Simulation summary

Q: What does DFT-PBEsol give for a zinc-blende copper(I) iodide(110) slab (thickness t = 10.5 Å)?
A: The electron affinity is 3.1 eV.
Experimentally, CuI (F-43m) has an electron affinity of 3 eV.

Task: estimate the PET-OMat-S (machine-learned potential) result for a neutral vacancy on the As sublattice (site 2 of 5) in In6PAs5 [P1, triclinic] (24-atom simulation cell, with respect to the elemental phases).
Answer: defect formation energy 2.1 eV

Task: estimate the DFT (r2SCAN) result for a neutral C-on-Si antisite defect (site 1 of 2) in NbSi2C3 [P3m1, trigonal] (24-atom simulation cell, with respect to the elemental phases).
Answer: defect formation energy 4.0 eV

Task: estimate the HSE06@PBE result for an atomically thin sheet of ordered Sb2Se0.5Te2.5 [C2/m, monoclinic] (1-layer).
Answer: electron affinity 4.1 eV

Task: estimate the DFT-PBEsol result for an atomically thin sheet of BiSbSeSTe (remark: doubtful: the cell and its end members may not have kept one structure).
Answer: energy of mixing from BiSbSe2Te and BiSbS2Te as such sheets -0.382 meV/atom

Task: estimate the DFT (r2SCAN) result for a m-hafnium oxide(001) slab (thickness t = 10.4 Å) (remark: doubtful: the cells may differ in a second way, such as a distortion that only some of them made, so their differences needn't come from the stated change).
Answer: electron affinity 3.2 eV
Measurements on HfO2 (phase not stated) find an electron affinity of 2.7 eV.

Task: estimate the DFT-PBEsol result for Pb6S5Se [P-3m1, trigonal].
Answer: lattice constant a 4.195 Å, lattice constant c 20.57 Å, density 7.850 g/cm³, mean distance to the nearest neighbour 2.961 Å and shortest distance between two atoms 2.952 Å

Task: estimate the DFT-PBEsol result for a neutral vacancy on the W sublattice in a sheet of tungsten diselenide (WSe2) (36-atom supercell).
Answer: height between the outermost atoms 3.368 Å, mean outward shift of the defect site's first shell of neighbours -0.022 Å and largest shift of a host atom 0.047 Å

Q: What does HSE06@PBE give for an atomically thin sheet of ordered WSe0.25S1.75 [R3m, rhombohedral] (2-layer slab) (remark: doubtful)?
A: The ionization energy is 5.5 eV.

Task: estimate the DFT (LDA) result for an IrLi(11-20) slab [P-6m2, hexagonal] (thickness t = 7.9 Å).
Answer: density of states within about 0.2 eV of the Fermi level 0.777 states/eV per atom

Task: estimate the PET-OMat-S (machine-learned potential) result for TaP [I41md].
Answer: volume 16 Å³/atom

Q: What does DFT-PBE give for a MnP-type tungsten phosphide(100) slab (thickness t = 8.6 Å)?
A: The mean distance to the nearest neighbour is 2.450 Å, the distance between the film's outermost nuclei is 7.495 Å and the shortest distance between two atoms is 2.420 Å.

Q: What does DFT-PBEsol give for InSc2YN4 [Pmm2, orthorhombic] (biaxially strained by +2% in the ordered crystal's own (001) plane)?
A: The lattice constant a is 3.331 Å, the lattice constant b is 4.715 Å and the lattice constant c is 6.461 Å.

Task: estimate the rev-vdW-DF2 result for a neutral N interstitial in platinum (Pt) [Fm-3m, cubic] (27-atom simulation cell, with respect to the elemental phases) (remark: doubtful: it includes the strain energy of another functional's geometry).
Answer: defect formation energy 2.9 eV

Task: estimate the DFT (LDA) result for a neutral In-on-Sc antisite defect in ordered Sc0.75In0.25N [Pm-3m, cubic] (32-atom simulation cell, with respect to the elemental phases) (remark: doubtful: it includes the strain energy of another functional's geometry).
Answer: defect formation energy 4.5 eV

Task: estimate the r2SCAN+rVV10 result for MoTiS4 [P-6m2, hexagonal].
Answer: density of states within about 0.4 eV of the Fermi level 0.168 states/eV per atom